Computed values

HSE06@PBE run on t-hafnium dioxide (100) surface, slab thickness = 3.6 Å finished: ionization potential = 7.30 eV
WC run on Cd3ZnSSe3 (010) surface (Cm), slab thickness = 10.4 Å finished: ionization potential = 5.87 eV